Simulation summary

Formula; Method; Remark; Migration energy of the Cl–vacancy pair on Mo sites along [-111] [eV]; Migration energy of the Cl–vacancy pair on Mo sites along [2-57] [eV]; Cl interstitial(cy) migration barrier along [-111] [eV]; Cl interstitial(cy) migration barrier along [2-57] [eV]
boundary diffusion of Cl along the Σ13 (431)[-111] symmetric tilt GB in body-centered cubic Mo; DFT-PBEsol; the same calculation in r2SCAN missed its lab check; 1.70; 2.07; 0.76; 2.47